Simulation summary

CdHgGeTe4 (C2) by AM05 (remark: doubtful: it includes the strain energy of another functional's geometry) → alloy formation enthalpy from the I-42m parent compounds Hg2GeTe4 and Cd2GeTe4 0.093 meV per atom
monoclinic CdHg3Ge2Te8 (No. 5) by LC-ωPBE (remark: doubtful: it includes the strain energy of another functional's geometry) → alloy formation enthalpy from the I-42m parent compounds Hg2GeTe4 and Cd2GeTe4 0.454 meV per atom